Computed values

## baddeleyite-type hafnium oxide, C–Ti complex (CO–TiHf), charge +1, spin 1/2, on the O site with 3 Hf at a mean 2.08 Å, about C1 symmetry, nucleus: Hf with 6 O at 2.03 to 2.24 Å and 1 C at 2.68 Å, 2.68 Å from the atom with the most spin
HSE results
remark: hardly checked against measurements for such a metal; this charge is never the stable one; the isotropic part lacks core polarization
isotropic hyperfine coupling constant of ¹⁷⁷Hf: 10.8 MHz
¹⁷⁷Hf dipolar HFC A_dip (A∥ = A_iso + 2A_dip): 1.73 MHz

## HZO (space group Pc, monoclinic), Fe-for-Hf substitution (FeHf), polar orthorhombic phase, Hf and Zr in alternate (001) planes, charge +1, spin 5/2, about C1 symmetry, nucleus: Hf with 7 O at 2.02 to 2.29 Å, 4.07 Å from the atom with the most spin
DD-PBE0 on HSE06 geometries results
remark: hardly checked against measurements for such a metal; a lower, rearranged state exists; the isotropic part lacks core polarization
isotropic hyperfine coupling constant of ¹⁷⁷Hf: -2.65 MHz
¹⁷⁷Hf dipolar HFC A_dip (A∥ = A_iso + 2A_dip): 0.06 MHz

## wurtzite AlN (space group P63mc), Hf on Al's site next to a vacancy of Al, charge +1, spin 3/2, about Cs symmetry, nucleus: Hf with 4 N at 1.96 to 2.07 Å, part of the defect, 4.47 Å from the atom with the most spin
r²SCAN on HSE06 geometries results
remark: the ground state is unsure; the isotropic part lacks core polarization
isotropic hyperfine coupling constant of ¹⁷⁷Hf: -2.95 MHz
¹⁷⁷Hf dipolar HFC A_dip (A∥ = A_iso + 2A_dip): 0.44 MHz

## zircon-type hafnium silicate, La-for-Hf substitution (LaHf), charge +1, spin 1, about C1 symmetry, nucleus: Hf with 8 O at 2.04 to 2.29 Å, 2.08 Å from the atom with the most spin, mean of 2 alike
HSE results
remark: the defect's images may have set the spin's place; the isotropic part lacks core polarization
isotropic hyperfine coupling constant of ¹⁷⁷Hf: -8.93 MHz
¹⁷⁷Hf dipolar HFC A_dip (A∥ = A_iso + 2A_dip): -0.30 MHz

## zinc blende gallium phosphide (space group F-43m, cubic), Hf-for-Ga substitution (HfGa), charge 0, spin 1/2, about D2 symmetry, nucleus: Hf with 4 P at 2.49 Å, part of the defect and with the most spin
DD-PBE0 on HSE06 geometries results
remark: hardly checked against measurements for such a metal; the orbital term is left out, and may be large; the isotropic part lacks core polarization
isotropic hyperfine coupling constant of ¹⁷⁷Hf: -0.18 MHz
¹⁷⁷Hf dipolar HFC A_dip (A∥ = A_iso + 2A_dip): 8.58 MHz